| crystal | space group | theory | result |
|---|---|---|---|
| C6H18MnN4Se3Sn | P-1 | r²SCAN+rVV10 | nearest-neighbour N–H distance 1.02 Å; nearest-neighbour H–C distance 1.09 Å; nearest-neighbour N–C distance 1.47 Å; nearest-neighbour N–Mn distance 2.21 Å; nearest-neighbour Sn–Se distance 2.46 Å; nearest-neighbour H–Se distance 2.52 Å |
| Sr5Ti5O13 | P-1 | r²SCAN+U | elastic tensor component C45 -2.7 GPa; elastic tensor component C46 2.6 GPa; elastic tensor component C56 -4.7 GPa |